Q: What does HSE06 give for Ru$_{2}$CeP$_{2}$(1 0 0) (I4/mmm) (8.0 Å film)?
A: The E$_{vac}$ − E$_{F}$ is 3.81 eV.